Simulation summary

Compound, System, Functional, Remark, Energy barrier for polarization reversal [meV per formula unit], "Energy offset of the reversed-polarization state from the starting state, without dopant migration [meV per formula unit]", "½ΔP on switching, c-axis component [μC/cm2]"
Pca21-phase HfO2 doped with 6.25% Y and 3.12% Si (cation-site basis) and containing 1.56% compensating O vacancies (O-site basis), "0 GPa, one Hf29Y2SiO63 quasirandom supercell, spatially uniform +P to −P switching, cross-plane oxygen motion through Pbcm", PBEsol, not checked against measurements, 147.5, 9.2, 70.4